Q: What does r²SCAN give for trigonal LaScPd₂Zn₂ (P-3m1, No. 164)?
A: The modulus of rigidity is 19.0 GPa, the Young's modulus is 53.1 GPa, the Poisson ratio (ν) is 0.40, the density ρ is 7.37 g/cm^3, the B is 82.2 GPa and the A^U is 0.60.

Task: estimate the r²SCAN result for monoclinic LaMg₁₁Rh (C2/m, No. 12).
Answer: modulus of rigidity 25.4 GPa, Young's modulus 64.4 GPa, Poisson ratio (ν) 0.27, density ρ 2.88 g/cm^3, B 46.1 GPa and A^U 0.81